Computed values

TeO2 in P-1 by r2SCAN => conduction-band effective mass at 6° from [1−11] 0.58 m0, conduction-band effective mass at 16° from [111] 1.2 m0, conduction-band effective mass at 19° from [10−1] 2.3 m0
PtCo3 in I4/mmm by r2SCAN => Co–Co nearest-neighbor distance 2.57 angstrom, shortest Co–Pt distance 2.57 angstrom
GaInAg2Y4 in R-3m by r2SCAN (remark: metallic, and in good metals electrons carry most of the heat) => B/G ratio 2.17, longitudinal sound velocity 4.20 km s⁻¹, S-wave velocity V_S 2.24 km s⁻¹, Debye velocity 2.51 km s⁻¹, Debye temperature θ_D 257 K, κ_min 0.57 W/m·K
V5RhPt4 in P4/mmm by r2SCAN => magnetic moment 0.00 μ_B/atom
GaZnSc in P63/mmc by r2SCAN => Ga 4p orbital occupancy per atom 3.1, occupied Ga 4p band center relative to the Fermi level -2.54 eV
PtSr2Si2 in C2/m by r2SCAN => volume per atom 24.4 A^3/atom
KPrC2O6 in C2/c by r2SCAN (remark: 4f levels left out) => formation energy relative to the convex hull 0.0 meV per atom, density 3.53 g/cm³
Au3RbSe2 in P-3m1 by r2SCAN+rVV10 => rigidity modulus 8.7 GPa, elastic modulus 23.0 GPa, Poisson's coefficient ν 0.32, density 8.30 g/cm³, bulk modulus of elasticity 20.5 GPa, universal elastic anisotropy index 2.4
CaY4Al5 in P4/mmm by r2SCAN (remark: metallic, and in good metals electrons carry most of the heat) => B/G ratio 1.62, longitudinal sound velocity 5.38 km s⁻¹, S-wave velocity V_S 3.13 km s⁻¹, Debye velocity 3.47 km s⁻¹, Debye temperature θ_D 360 K, κ_min 0.78 W/m·K
Ga2CoSc6 in P-62m by r2SCAN => unscreened Drude plasma energy 2.67 eV, smallest principal Drude plasma energy ħω_p 1.64 eV, lowest plasmon energy 13.86 eV, solar absorptance of an opaque sample 48 %, visible transmittance T_vis at a film thickness of 10 nm 31 %, width of the hyperbolic frequency range 0.00 eV
ErTlS2 in R-3m by HSE06 (remark: 4f levels left out) => calculated electronic band gap 1.92 eV
Rb2PbUO6 in Fm-3m by r2SCAN => energy spacing of the two uppermost valence bands 0.00 eV